Simulation summary

SrLa4Pb2GeBi in C2/m, (120) face by DFT (r2SCAN) => E_surf 0.87 J m⁻²